Calculations on Zr8N5(100) surface (#115) with BEEF-vdW, on RPBE's structures yield an adsorption energy of O by BEEF-vdW of -3.24 eV.
With BEEF-vdW, on RPBE's structures, we obtain for the (112) surface of NbPd6In (P4/mmm) (slab: large) an adsorption energy of O by BEEF-vdW of -1.23 eV.
Calculations on the (101) surface of L10 PdZn (P4/mmm) with BEEF-vdW, on RPBE's structures yield an adsorption energy of O by BEEF-vdW of 0.85 eV, an adsorption energy of OOH by BEEF-vdW of 3.31 eV and an adsorption energy of O less that of OOH by BEEF-vdW of -2.46 eV.
Calculations on Fe8Ga(110) surface (#139) with BEEF-vdW, on RPBE's structures yield an adsorption energy of O by BEEF-vdW of -0.84 eV.
With BEEF-vdW, on RPBE's structures, we obtain for ScMoB2(001) surface (#38) an adsorption energy of O by BEEF-vdW of -2.69 eV.
With BEEF-vdW, on RPBE's structures, we obtain for C15 YIr2(311) surface an adsorption energy of O by BEEF-vdW of -2.03 eV, an adsorption energy of CO by BEEF-vdW of -2.52 eV and an adsorption energy of O less that of CO by BEEF-vdW of 0.50 eV.
With BEEF-vdW, on RPBE's structures, we obtain for half-Heusler LuPtSb(110) surface (#216) an adsorption energy of O by BEEF-vdW of -1.16 eV, an adsorption energy of OOH by BEEF-vdW of 1.72 eV and an adsorption energy of O less that of OOH by BEEF-vdW of -2.88 eV.
With BEEF-vdW, on RPBE's structures, we obtain for the (100) surface of Pd2Te (Pnma) (slab: large) an adsorption energy of O by BEEF-vdW of 1.731 eV.
Calculations on the (211) surface of Y4Ge3 (I-43d) with BEEF-vdW, on RPBE's structures yield an adsorption energy of O by BEEF-vdW of -3.08 eV.
Calculations on the (0001) surface of Ta2Cr2C3 (R-3m) (slab: large) with BEEF-vdW, on RPBE's structures yield an adsorption energy of O by BEEF-vdW of -1.38 eV.
With BEEF-vdW, on RPBE's structures, we obtain for Ti2Ta3B6(010) surface (#65) an adsorption energy of O by BEEF-vdW of -2.38 eV.
With BEEF-vdW, on RPBE's structures, we obtain for FeCo3B4(012) surface (#6) an adsorption energy of O by BEEF-vdW of -0.75 eV.